First-principles data

Q: What does r2SCAN+rVV10 give for polar orthorhombic (Pca21) HfO2 with Al on 3.12% of the cation sites and P on 3.12% of the cation sites (stress-free, one quasi-random Hf30AlPO64 cell) (remark: a more distorted form of the stress-free polar phase is lower)?
A: The average effective coordination number of O is 3.1 and the average length of bonds to O is 2.078 angstrom.

Task: estimate the RPBE//rev-vdW-DF2 result for Ir(CH2CHCH2)3* → Ir(CH2CHCH2)2(CH2CCH2)* + H* on Ir(111) precovered with 5.6 CO/nm² (A = 1.61 nm²) (remark: the barrier may be too low, as DFT didn't follow the whole path; it binds differently on the clean surface).
Answer: transition-state destabilisation relative to the clean surface, both energies referenced to the gas (positive = less stable) 1.08 eV

Q: What does PBE0-D3(BJ)//ωB97X-D3(BJ) give for the gas-phase ligand exchange WH2Cp2 + SiH2I2 → WHCp2I + SiH3I (remark: not checked against measurements)?
A: The reaction enthalpy ΔHr (298 K) is -8.8 kJ/mol.

Q: What does rev-vdW-DF2 give for subsurface interstitial F beneath the Mo/Si-terminated tetragonal MoSi2(110) surface (least tightly bound of 5 adsorbed F per cell (9.3 per nm²), incorporated at its most favorable site 2.15 to 4.3 Å into the slab, with the others kept on the surface) (remark: metastable, as a structure with a displaced host atom lies lower)?
A: The height of F relative to the top atomic plane of the clean surface is -2.85 angstrom, the shortest F–Si distance is 1.78 angstrom, the shortest F–Mo distance is 2.15 angstrom, the d(F–F) to the nearest other atom of the adlayer is 5.01 angstrom and the q_Bader(F) is -0.93 e.

Task: estimate the rev-vdW-DF2 result for solid Cr(C5H5)(allyl)(CO)2 (P21/c molecular crystal, primitive cell of 8 formula units, disorder represented by an ordered model) (remark: this method missed its lab check on differences between like compounds; melting and decomposition are ignored; this method overstates metal-organics' vapor pressures, on average over tenfold; this functional's sublimation energies depend on the pseudopotentials).
Answer: log10 of the vapor pressure in Pa at 25 °C -0.3, log10 of the vapor pressure in Pa at 75 °C 1.9, log10 of the vapor pressure in Pa at 125 °C 3.6 and temperature for a sublimation pressure of 1 Torr 353 K

Q: What does HSE06 band edges on the r2SCAN+rVV10 line-up give for a short-circuited Pd(001)/wurtzite Al0.67Sc0.33N(0001)/Pd(001) capacitor (MFM stack with abrupt interfaces, single-domain FE of 8 cation layers, lower-fraction cation in ordered zigzag chains, FCC palladium strained to the FE lattice) (remark: this method missed its lab check; the electrode is strained by up to 6.7%; an electrode reconstructed)?
A: The Φn (P pointing away from the interface) is 2.35 eV, the EC − EF at the interface that the polarisation points towards is 1.80 eV, the p-type Schottky barrier with polarisation pointing away from the interface is 1.69 eV and the hole barrier Φh at the interface with positive bound polarization charge is 2.24 eV.

Q: What does r2SCAN+rVV10 give for Ta(NtBu)(NEt2)3 adsorbed on hydroxylated β-Ga2O3(010), with 5.8 terminal OH and 5.8 bridging OH per nm² (molecular adsorbate, areal density 0.49 nm⁻²) (remark: at best metastable, as a reacted form is lower in r2SCAN+rVV10)?
A: The slab deformation energy is 0.33 eV, the molecular deformation energy on adsorption is 1.06 eV, the interaction energy (E_int) of the distorted fragments, adsorbate and surface is -2.83 eV and the non-local van der Waals contribution to the adsorption energy is -1.24 eV.

Q: What does r2SCAN + T-matrix and Boltzmann transport give for interstitial F in zinc-blende aluminum arsenide (charge state -1, free-carrier scattering neglected, defect concentration 1 × 10²⁰ cm⁻³) (remark: this method missed its lab check on dopants that give free carriers; the defect's scattering is probably a little low)?
A: The defect contribution to the mean phonon scattering rate at 0.5 THz is 0.017 ns⁻¹, the defect contribution to the mean phonon scattering rate at 1 THz is 0.30 ns⁻¹, the defect contribution to the mean phonon scattering rate at 1.5 THz is 1.9 ns⁻¹, the defect contribution to the mean phonon scattering rate at 2 THz is 11 ns⁻¹, the defect contribution to the mean phonon scattering rate at 3 THz is 59 ns⁻¹ and the defect contribution to the mean phonon scattering rate at 4 THz is 52 ns⁻¹.

Q: What does r2SCAN+rVV10 on rescaled rev-vdW-DF2 geometries give for B diffusion into the Rh(100) surface (1.7 B/nm², most stable surface site → most stable subsurface site within the top 2.15 Å) (remark: not checked against measurements)?
A: The overall classical barrier height (ZPE excluded) is 1.41 eV.

Task: estimate the rev-vdW-DF2 result for the band of the Mo-Cl stretch of Cl bonded to Mo (one mode per cell) at the reacting site after the step O-MoCl4* + H2O → O-MoCl3(OH)* + HCl (earlier: MoCl5 binds at O-H and loses Cl as HCl) on α-cristobalite SiO2(101) with a single-silanol density of 4.9 nm⁻² (simulation cell of 1.6 nm²) (remark: the product may have lower forms).
Answer: d_avg of the bonds involved in the stretching mode 2.276 angstrom

Task: estimate the PBE0-D3(BJ)/SMD//B3LYP-D4 result for the aqueous cleavage of the Si-C bond of Si(CH3)(OH)2-CH3 (a cluster model of a low-k organosilicate) by OH⁻ (3 further explicit waters, etchant at 1 mol/L, associative path) (remark: this method missed its lab check; B3LYP-D4 and ωB97M-V disagree, so the saddle may be misplaced).
Answer: free energy of activation ΔG_act (25 °C, max. rise from reactants or any prior minimum) 140.0 kJ/mol and log10 of the reaction rate per bond in 1/s from the Eyring equation at 25 °C with 1 M etchant -11.7

Q: What does r2SCAN+rVV10 give for a C atom (in CO; bonded to O, and to 4 Cu of the surface) of the adsorbed product of the step CoCp(CO)2 → Co(C5H5)(CO)* + CO* on bare (100)-oriented copper surface (θ = 0.99 nm⁻²) (remark: the product may have lower forms)?
A: The length of the C–O bond is 1.18 angstrom, the length of the shortest bond from carbon to surface copper is 1.97 angstrom, the d_max(C–Cu_surf) is 2.45 angstrom and the height relative to the topmost heavy atom of the surface before adsorption is 1.3 angstrom.